{"compound": "Pt₃Co₈", "space_group": "C2/m", "method": "SevenNet-0 (machine-learned potential)", "formation energy [eV/atom]": -0.06}
{"compound": "LaFeSi2", "space_group": "Cmcm", "method": "HSE", "remark": "doubtful: it includes the strain energy of another functional's geometry", "formation energy [eV/atom]": -0.37}
{"compound": "Sn₃ZnIr₄Ca₂", "space_group": "P-4m2", "method": "HSE", "formation energy [eV/atom]": -0.49}
{"compound": "PbSc₄Te₃", "space_group": "Pm-3m", "method": "MACE-MPA-0 (machine-learned potential)", "formation energy [eV/atom]": -0.96}
{"compound": "SnCdPb₂Te₄", "space_group": "R3m", "method": "r²SCAN", "formation energy [eV/atom]": -0.42}
{"compound": "B5PAs4", "space_group": "R3m", "method": "HSE", "remark": "doubtful: it includes the strain energy of another functional's geometry", "formation energy [eV/atom]": -0.19}
{"compound": "Al₂AgS₃I", "space_group": "Cm", "method": "GGA-PBEsol", "formation energy [eV/atom]": -0.83}
{"compound": "Al₂In₃PSb₄", "space_group": "Cm", "method": "r²SCAN+rVV10", "remark": "doubtful: it includes the strain energy of another functional's geometry", "formation energy [eV/atom]": -0.25}
{"compound": "GaIn₂Zr", "space_group": "I4/mmm", "method": "GGA-PBEsol", "formation energy [eV/atom]": -0.39}
{"compound": "Pd₂LaCaAs₂", "space_group": "P-3m1", "method": "PET-OMat-S (machine-learned potential)", "formation energy [eV/atom]": -1.12}
{"compound": "PdMn₅", "space_group": "Amm2", "method": "r²SCAN+rVV10", "remark": "doubtful: it includes the strain energy of another functional's geometry", "formation energy [eV/atom]": 0.49}
{"compound": "HfPd2O6", "space_group": "P-31m", "method": "HSE", "formation energy [eV/atom]": -1.40}
{"compound": "Al2B3P4As", "space_group": "R3m", "method": "WC", "remark": "doubtful: it includes the strain energy of another functional's geometry", "formation energy [eV/atom]": -0.22}
{"compound": "Ru₇V", "space_group": "Fm-3m", "method": "MACE-MPA-0 (machine-learned potential)", "formation energy [eV/atom]": 0.02}
{"compound": "Pt3CuAl2", "space_group": "P3m1", "method": "r²SCAN", "formation energy [eV/atom]": -0.54}
{"compound": "ZrGe", "space_group": "P6₃/mmc", "system": "started as wurtzite", "method": "PET-OMAD-S (machine-learned potential)", "formation energy [eV/atom]": -0.32}